ZrTiNbSb in I4/mmm
functional: PBEsol
E<sub>f</sub>: -0.39 eV per atom